Simulation summary

monoclinic LiCa2AcSe4 [P2/m] / r²SCAN+rVV10 / ⟨q_Bader⟩(Li) 0.92 e / ⟨q_Bader⟩(Ca) 1.50 e / ⟨q_Bader⟩(Ac) 1.98 e / ⟨q_Bader⟩(Se) -1.48 e